DFT results

With r²SCAN, we obtain for monoclinic LaNi8P2 in C2/m, No. 12 a formation energy of -0.5 eV per atom.

With r²SCAN, we obtain for the (010) surface of orthorhombic SmCoGa4 in Cmcm, No. 63 an adsorption energy of whole CH4 in r2SCAN of -0.23 eV.